1. hydroxylated monoclinic HfO$_{2}$($\bar{1}$11) surface (2.3 terminal OH/nm², 2.3 bridging OH/nm²), Hf atom (in C9H21HfO3; bonded to 3 O, and to 2 O of the surface) of the adsorbed product of the step O-H* + Hf(OiPr)4 → O-Hf(OiPr)3* + iPrOH, surface coverage 0.76 nm⁻²: PBEsol ΔSCF on r²SCAN+rVV10 geometries (remark: not checked against measurements; the product may have lower forms; less sure for a transition metal in a compound) core-level Hf 4f7/2 binding-energy shift (relative to Hf bonded to 4 O in gaseous Hf(OiPr)4) 0.01 eV